{"formula": "reduced-density amorphous InGaZnO4 (ρ = 4.75 g cm⁻³)", "case": "In atom (with a share of the trapped electrons; neighbours O at 2.14, 2.30 and 2.44 Å; nearest metal Zn at 3.24 Å; 3.88 Å from the defect) at interstitial H (charge -1; as a hydroxyl; nearest metals Ga at 2.3 Å, Zn at 2.5 Å, Ga at 2.7 Å, Ga at 2.8 Å and Zn at 3.0 Å)", "xc": "r²SCAN", "remark": "such values missed their lab check, which had only other elements; a learned potential made the glass; it may ionize in a larger cell; metals trap two of the electrons, and in HSE06 such forms are almost never as stable as charge +1; includes a lasting rearrangement of the glass", "quadrupole coupling C_Q of ¹¹⁵In [MHz]": -281, "field-gradient asymmetry η": 0.74}
{"formula": "a-InGaZnO (In:Ga:Zn = 2:1:1)", "case": "In atom (bonded to 6 O at 2.11 to 2.47 Å), pristine structure from quench run 3", "xc": "r²SCAN", "remark": "such values missed their lab check, which had only other elements; a learned potential made the glass", "quadrupole coupling C_Q of ¹¹⁵In [MHz]": -93, "field-gradient asymmetry η": 0.51}
{"formula": "amorphous In2O3", "case": "In atom (bonded to 6 O; 3.90 Å from the defect) at an O vacancy holding two H (charge +2; as one H on metal and a hydroxyl; the missing O was bonded to 4 In; nearest metals In at 2.0 Å, In at 2.3 Å, In at 2.4 Å, In at 3.0 Å and In at 3.7 Å)", "xc": "LAK on r2SCAN geometries", "remark": "such values missed their lab check, which had only other elements; a learned potential made the glass", "quadrupole coupling C_Q of ¹¹⁵In [MHz]": 164}
{"formula": "a-InGaZnO (In:Ga:Zn = 1:2:1)", "case": "In atom (bonded to 5 O and 1 H; to 5 O without the defect; 2.13 Å from the defect) at interstitial H (charge -1; as H on metal; nearest metals Ga at 1.7 Å, In at 2.1 Å, In at 2.4 Å, Zn at 2.8 Å and In at 3.0 Å)", "xc": "LAK on r2SCAN geometries", "remark": "such values missed their lab check, which had only other elements; a learned potential made the glass; usually not the lowest form at this charge; includes a lasting rearrangement of the glass; the sign means little, as η is near 1", "quadrupole coupling C_Q of ¹¹⁵In [MHz]": -217}
{"formula": "a-InGaZnO (In:Ga:Zn = 5:1:3)", "case": "In atom (bonded to 6 O; 3.35 Å from the defect) at interstitial H (charge +1; as a hydroxyl; nearest metals In at 2.6 Å, Zn at 2.6 Å, In at 2.6 Å, In at 2.6 Å and In at 2.7 Å)", "xc": "HSE06 on r2SCAN geometries", "remark": "such values missed their lab check, which had only other elements; a learned potential made the glass", "quadrupole coupling C_Q of ¹¹⁵In [MHz]": 268}
{"formula": "amorphous In-Zn-O with In:Zn = 5:1", "case": "In atom (bonded to 5 O; 2.80 Å from the defect) at an O vacancy (charge 0; the missing O was bonded to 4 In; nearest metals In at 1.8 Å, In at 2.0 Å, In at 2.8 Å, In at 2.8 Å and In at 3.7 Å)", "xc": "LAK on r2SCAN geometries", "remark": "such values missed their lab check, which had only other elements; a learned potential made the glass; the structure isn't a minimum in HSE06; it may ionize in a larger cell; includes a lasting rearrangement of the glass", "quadrupole coupling C_Q of ¹¹⁵In [MHz]": -158}
{"formula": "amorphous In-Ga-Zn oxide (In:Ga:Zn = 2:2:1)", "case": "In atom (bonded to 5 O; 3.07 Å from the defect) at interstitial H (charge +1; as a hydroxyl; nearest metals In at 2.4 Å, In at 2.6 Å, Ga at 2.7 Å, In at 3.1 Å and In at 3.3 Å)", "xc": "LAK on r2SCAN geometries", "remark": "such values missed their lab check, which had only other elements; a learned potential made the glass; includes a lasting rearrangement of the glass", "quadrupole coupling C_Q of ¹¹⁵In [MHz]": -183}
{"formula": "a-InGaZnO (In:Ga:Zn = 10:1:1)", "case": "In atom (bonded to 6 O at 2.12 to 2.21 Å), pristine structure from quench run 3", "xc": "r2SCAN with semicore states", "remark": "such values missed their lab check, which had only other elements; a learned potential made the glass", "quadrupole coupling C_Q of ¹¹⁵In [MHz]": 73}
{"formula": "amorphous In-Ga-Zn oxide (In:Ga:Zn = 4:1:1)", "case": "In atom (bonded to 5 O at 2.06 to 2.27 Å), defect-free, quenched sample 1", "xc": "r2SCAN with semicore states", "remark": "such values missed their lab check, which had only other elements; a learned potential made the glass; the sign means little, as η is near 1", "quadrupole coupling C_Q of ¹¹⁵In [MHz]": 150}
{"formula": "a-InGaZnO (In:Ga:Zn = 1:3:6)", "case": "In atom (with a share of the trapped electrons; neighbours O at 2.06, 2.11 and 2.41 Å; nearest metal Zn at 2.57 Å; 2.63 Å from the defect) at interstitial H (charge -1; as a hydroxyl; nearest metals Zn at 2.4 Å, Zn at 2.4 Å, In at 2.6 Å, Zn at 2.7 Å and Zn at 2.7 Å)", "xc": "LAK on r2SCAN geometries", "remark": "such values missed their lab check, which had only other elements; a learned potential made the glass; metals trap two of the electrons, and in HSE06 such forms are almost never as stable as charge +1", "quadrupole coupling C_Q of ¹¹⁵In [MHz]": 441, "field-gradient asymmetry η": 0.03}
{"formula": "amorphous In-Ga-Zn oxide (In:Ga:Zn = 1:3:2)", "case": "In atom (bonded to 5 O; 3.99 Å from the defect) at an O vacancy (charge 0; the missing O was bonded to 1 In, 1 Ga and 1 Zn; nearest metals Ga at 1.4 Å, Zn at 1.6 Å, In at 2.4 Å, Ga at 3.1 Å and In at 3.4 Å)", "xc": "r²SCAN", "remark": "such values missed their lab check, which had only other elements; a learned potential made the glass", "quadrupole coupling C_Q of ¹¹⁵In [MHz]": 192, "field-gradient asymmetry η": 0.81}
{"formula": "amorphous In-Zn-O with In:Zn = 1:3", "case": "In atom (bonded to 5 O; to 6 O without the defect; 2.30 Å from the defect) at an O vacancy (charge +2; the missing O was bonded to 1 In and 4 Zn; nearest metals Zn at 2.0 Å, Zn at 2.0 Å, In at 2.3 Å, Zn at 2.8 Å and Zn at 2.9 Å)", "xc": "LAK on r2SCAN geometries", "remark": "such values missed their lab check, which had only other elements; a learned potential made the glass", "quadrupole coupling C_Q of ¹¹⁵In [MHz]": 147}
{"formula": "amorphous In-Ga-O with In:Ga = 1:1", "case": "In atom (bonded to 5 O; 3.76 Å from the defect) at an O vacancy holding two H (charge +2; as one H on metal and a hydroxyl; the missing O was bonded to 1 In and 2 Ga; nearest metals Ga at 1.8 Å, Ga at 1.9 Å, In at 2.4 Å, Ga at 3.4 Å and In at 3.8 Å)", "xc": "LAK on r2SCAN geometries", "remark": "such values missed their lab check, which had only other elements; a learned potential made the glass", "quadrupole coupling C_Q of ¹¹⁵In [MHz]": -271}
{"formula": "a-InGaZnO (In:Ga:Zn = 3:1:2)", "case": "In atom (bonded to 6 O; 2.52 Å from the defect) at an O vacancy holding one H (charge +1; as H on metal; the missing O was bonded to 3 In; nearest metals In at 2.0 Å, In at 2.3 Å, In at 2.5 Å, Zn at 3.6 Å and In at 3.7 Å)", "xc": "r²SCAN", "remark": "such values missed their lab check, which had only other elements; a learned potential made the glass", "quadrupole coupling C_Q of ¹¹⁵In [MHz]": -247, "field-gradient asymmetry η": 0.38}
{"formula": "a-InGaZnO (In:Ga:Zn = 4:2:3)", "case": "In atom (bonded to 5 O; to 6 O without the defect; 3.82 Å from the defect) at an O vacancy (charge +2; the missing O was bonded to 2 In, 1 Ga and 1 Zn; nearest metals Zn at 2.0 Å, In at 2.3 Å, In at 2.4 Å, Ga at 2.5 Å and Ga at 2.7 Å)", "xc": "LAK on r2SCAN geometries", "remark": "such values missed their lab check, which had only other elements; a learned potential made the glass", "quadrupole coupling C_Q of ¹¹⁵In [MHz]": 266}
{"formula": "a-InGaZnO (In:Ga:Zn = 1:1:2)", "case": "In atom (bonded to 5 O at 2.06 to 2.30 Å), pristine structure from quench run 6", "xc": "r2SCAN with semicore states", "remark": "such values missed their lab check, which had only other elements; a learned potential made the glass", "quadrupole coupling C_Q of ¹¹⁵In [MHz]": -150}
{"formula": "amorphous In-Ga-O with In:Ga = 3:1", "case": "In atom (bonded to 6 O; 3.21 Å from the defect) at an O vacancy (charge +2; the missing O was bonded to 1 In and 2 Ga; nearest metals Ga at 2.0 Å, Ga at 2.1 Å, In at 2.2 Å, Ga at 3.2 Å and In at 3.2 Å)", "xc": "r²SCAN", "remark": "such values missed their lab check, which had only other elements; a learned potential made the glass", "quadrupole coupling C_Q of ¹¹⁵In [MHz]": -242, "field-gradient asymmetry η": 0.26}
{"formula": "a-InGaZnO (In:Ga:Zn = 1:1:4)", "case": "In atom (with a share of the trapped electrons; neighbours O at 2.17, 2.20, 2.23, 2.27 and 2.57 Å; nearest metal Ga at 2.82 Å; 1.77 Å from the defect) at an O vacancy (charge 0; the missing O was bonded to 1 In, 1 Ga and 1 Zn; nearest metals Ga at 1.4 Å, In at 1.8 Å, Zn at 2.5 Å, In at 3.5 Å and In at 3.5 Å)", "xc": "LAK on r2SCAN geometries", "remark": "such values missed their lab check, which had only other elements; a learned potential made the glass", "quadrupole coupling C_Q of ¹¹⁵In [MHz]": -111, "field-gradient asymmetry η": 0.72}
{"formula": "a-InGaZnO (In:Ga:Zn = 3:2:1)", "case": "In atom (bonded to 5 O; 3.13 Å from the defect) at interstitial H (charge +1; as a hydroxyl; nearest metals In at 2.6 Å, Ga at 2.6 Å, In at 2.8 Å, In at 3.1 Å and In at 3.1 Å)", "xc": "HSE06 on r2SCAN geometries", "remark": "such values missed their lab check, which had only other elements; a learned potential made the glass; includes a lasting rearrangement of the glass", "quadrupole coupling C_Q of ¹¹⁵In [MHz]": -220}
{"formula": "a-InGaZnO (In:Ga:Zn = 2:1:3)", "case": "In atom (bonded to 5 O at 2.09 to 2.18 Å) (the higher in coupling of 2 such), pristine structure from quench run 2", "xc": "r²SCAN", "remark": "such values missed their lab check, which had only other elements; a learned potential made the glass", "quadrupole coupling C_Q of ¹¹⁵In [MHz]": 212, "field-gradient asymmetry η": 0.53}